Calculated properties

We ran r²SCAN+rVV10 on a short-circuited TiN(111)/Hf0.5Zr0.5O2(001)/TiN(111) capacitor with a polar Pca2_1 film and Ti-terminated electrodes (8 cation planes thick, ordered alloy, rock-salt TiN strained to fit the film, abrupt single-domain model, polarization counted from cubic fluorite, with Nb in place of all the outermost cations and 1/2 O added for each outermost cation at its top interface, polarized toward the top interface, at the interface that the polarization points away from) (remark: not checked against measurements) and found that its number of contacts per unit area between film Hf and electrode Ti atoms is 13.9 per nm², its smallest interatomic separation between film-side Hf and electrode-side Ti is 2.94 Å and its avg. contact length, film Hf to electrode Ti is 3.47 Å.